Simulation summary

| crystal | case | functional | charge-state transition level (0/-) referenced to the VBM [eV] | charge-state transition level (0/-) under the CBM [eV] | charge-state transition level (-/2-) referenced to the VBM [eV] | charge-state transition level (-/2-) under the CBM [eV] | charge-state transition level (2-/3-) referenced to the VBM [eV] | charge-state transition level (2-/3-) under the CBM [eV] |
|---|---|---|---|---|---|---|---|---|
| baddeleyite-type HfO$_{2}$ | defect pair of tungsten substituting for hafnium and calcium substituting for hafnium (WHf–CaHf) | hybrid DFT (HSE06) | 3.32 | 2.36 | 3.98 | 1.71 | 5.39 | 0.30 |